Simulation summary

## orthorhombic MnO4V (#74)
the spin-polarised Bethe-Salpeter equation (on G0W0's levels from HSE06) results
lowest ligand-field (d→d) transition energy in the Bethe-Salpeter approach: 1.83 eV

## orthorhombic Al2O4V (#74)
the spin-polarised Bethe-Salpeter equation (on G0W0's levels from HSE06) results
lowest ligand-field (d→d) transition energy in the Bethe-Salpeter approach: 1.57 eV

## Mg3NiO4 (Pm-3m)
the spin-polarised Bethe-Salpeter equation (on G0W0's levels from HSE06) results
lowest ligand-field (d→d) transition energy in the Bethe-Salpeter approach: 1.19 eV